First-principles data

[r2SCAN+rVV10] zinc blende ZnO co-doped with 25% Na and 25% Sc on the cation sites, 0 GPa, Zn24Na12Sc12O48 quasirandom supercell, single configuration: effective coordination of O atoms = 3.6, mean bond length around O = 2.004 angstrom
[r2SCAN+rVV10 + transition-state theory with a kT/h prefactor] regular Sn-O bond near the interface of amorphous SiO2 on rutile SnO2(101), 0.8 Å into the rutile SnO2 from interface 1, total charge 0, reaction: Sn-O + H2 → Sn-H + H-O (remark: one path at one site in one model; the bonds that change differ from those named; not checked against measurements): log10 of the forward rate constant (s⁻¹) from the ZPE-corrected barrier at 125 °C = 5.3, log10 of the forward rate constant (s⁻¹) from the ZPE-corrected barrier at 400 °C = 8.7, log10 of the reverse-reaction rate per second with zero-point vibrational energy correction, 125 °C = -5.1, log10 of the reverse-reaction rate per second with zero-point vibrational energy correction, 400 °C = 2.5
[GGA-PBEsol] Ti transport along the coincidence interface of Mo(110) with TaN(0001) of WC type, Ta-terminated, near-coincidence 15:14 cell, rotated through 0.4°, TaN layer under 1.4% and -0.7% in-plane strain (remark: the same calculation in r2SCAN missed its lab check; an idealized interface): substitutional Ti energy relative to the most stable Ti site there = 0.00 eV, energy of the Ti–vacancy complex on Mo sites above the most stable Ti configuration there = 2.92 eV
[r2SCAN ΔSCF] amorphous In-Ga-Zn oxide (In:Ga:Zn = 5:1:6), In atom (neighbours O at 2.03, 2.03 and 2.10 Å; H at 1.73 Å; nearest metal Zn at 3.25 Å; 1.73 Å from the defect) at an O vacancy holding one H (charge +1; as H on metal; the missing O was bonded to 2 In and 2 Zn; nearest metals Zn at 2.0 Å, In at 2.1 Å, In at 2.1 Å, Ga at 3.7 Å and Ga at 3.7 Å) (remark: not checked against measurements; a learned potential made the glass; includes a lasting rearrangement of the glass; without the cell's charged background, about 0.2 eV higher per unit of positive charge): In 3d core-level binding energy shift relative to the In average in the defect-free film = -0.01 eV
[rev-vdW-DF2] solid C9H18N3O6Sb (SMILES CN(C)C(=O)[O][Sb]([O]C(=O)N(C)C)[O]C(=O)N(C)C), molecular solid crystallizing in P21/c, primitive cell containing 4 formula units: Γ-point frequency of the lowest optical branch = 12 cm⁻¹
[HSE] B-niobia, Ba atom occupying a Nb lattice site, chemical potentials referenced to the elemental phases (remark: a hybrid suits this metal reservoir poorly; not checked against measurements): formation energy with the Fermi level at midgap = 6.16 eV, stable charge state q at midgap EF = -1 e, formation energy at the VBM for charge state +3 = 2.42 eV, formation energy at the VBM for charge state +1 = 4.96 eV, formation energy at the VBM for charge state 0 = 6.42 eV, formation energy at the VBM for charge state -1 = 8.20 eV
[PBEsol ΔSCF on r2SCAN+rVV10 geometries] uncovered (110) face of molybdenum, C atom (bonded to 3 H and O; one of 3 alike) of intact adsorbed SiPh(OMe)3, adsorbate coverage of 0.65 per nm² (remark: its lab check passed, but had no case like this): C 1s binding energy (referenced to the Fermi level, calibrated to one measured line) = 286.55 eV
[binary-encounter-Bethe (BEB) theory on G0W0 levels//ωB97X-D3(BJ)] gaseous Me2SO2, name: dimethyl sulfone (remark: this method missed its lab check): peak total electron-impact ionisation cross-section = 11.8 Å²
[r2SCAN+rVV10] one Pb atom on an ideal, vacancy-free InSe ML membrane (freestanding) (remark: this method missed its lab check): transition-state energy relative to the isolated atom, for passage through the sheet = 0.40 eV
[HISS] H-decorated O vacancy near the interface of amorphous ZrO2 on amorphous SiO2, 1.2 angstroms inside the ZrO2 (amorphous) from interface 1 (remark: one site in one model; not checked against measurements): binding energy of H relative to a free H atom (positive if bound), charge state +1 before and after binding = 3.57 eV, detachment energy of hydrogen as a free atom when the Fermi level lies at the conduction band edge of amorphous ZrO2 = 2.05 eV
[r²SCAN] amorphous In-Ga-Zn oxide (In:Ga:Zn = 1:3:2), interstitial H (charge -1) (remark: not checked against measurements; a learned potential made the glass; without the cell's charged background, about 0.2 eV higher per unit of positive charge; with the core hole its sign may differ; some sites aren't minima in HSE06; some sites include a lasting rearrangement of the glass; most sites probably have a lower form): initial-state ΔEB(O 1s) (mean for the defect's O neighbors within 4 Å, referenced to the same atoms in the defect-free cell, averaged over 31 sites) = -0.12 eV, minimum over 31 defect sites of the mean initial-state O 1s core-level binding-energy shift of O atoms within 4 Å of the defect, relative to the same atoms without the defect = -0.30 eV, initial-state O 1s binding energy shift (averaged over O atoms within 4 Å of the defect, relative to the same atoms in the defect-free structure, maximum of 31 sites) = 0.03 eV
[HSE06 on r2SCAN+rVV10 geometries] tetragonal (P42/nmc) HfO2 with Ce on 12.5% of the cation sites, clamped to the polar phase's (111) plane at 0% biaxial strain, in its own lowest orientation, one quasi-random Hf28Ce4O64 cell (remark: the same calculation in r2SCAN+rVV10 missed its lab check; the tetragonal cell is distorted, and is tetragonal only on average): total energy relative to the ferroelectric orthorhombic (Pca2_1) film = 47.9 meV per formula unit
[r²SCAN] HfO2 in Pca21, (100) surface, polar orthorhombic structure, axes b < c < a, 15.7 Å slab, relaxed in the 1×1 cell, cut between atomic planes 0.17 Å apart, with O outermost on both sides, for the outermost O atom (remark: may depend on the slab's thickness; not fully relaxed): atomic displacement along the outward surface normal from the bulk-truncated position = -0.15 angstrom, magnitude of the lateral shift from the unrelaxed bulk position = 0.21 angstrom, net Bader charge = -1.26 e, d_min(O-Hf) = 1.98 angstrom
[optB88-vdW//rev-vdW-DF2] SiH4(ads) → SiH3(ads) + H(ads) over EtCp-precovered (1.9 per nm²) Ni/Si-terminated NiSi(111), 1.54 nm² of surface per periodic cell (remark: the same calculation in rev-vdW-DF2 missed its lab check on clean surfaces' barriers; the saddle has no imaginary mode on a rigid slab; the clean surface's cell may differ in width; the clean surface's value is doubtful; it binds differently on the clean surface): transition-state destabilisation relative to the clean surface, both energies referenced to the gas (positive = less stable) = -0.03 eV
[r2SCAN+rVV10] H-Ge(111) surface with each top Ge atom singly terminated, etch step (*Ge)SiH2(OH) + HCl(g) → *GeH + SiH2Cl(OH)(g) (HCl breaking the last Si-Ge back bond), computational cell spanning 1.25 nm² in the surface plane: outward dipole moment of the cell at the TS relative to the unreacted surface = -0.20 e Å, q_Hirshfeld(reacting Ge, TS) = 0.06 e, q_Hirshfeld(reacting Si, TS) = 0.35 e, q_Hirshfeld(reacting Cl, TS) = -0.22 e, q_Hirshfeld(reacting H, TS) = -0.03 e, outward surface dipole change per cell from before to after the step, with any gas-phase product removed = 0.11 e Å
[HSE06 ΔSCF on r2SCAN+rVV10 geometries] bare MgO (100) substrate, F atom (bonded to 5 Mg of the surface) of the adsorbed product of the step WF6 → WF5* + F*, adsorbate coverage of 0.71 per nm² (remark: its lab check passed, but had no case like this; the product may have lower forms): F 1s BE (vs. E_vac of the adsorbate-free surface, one-point calibration to experiment) = 690.09 eV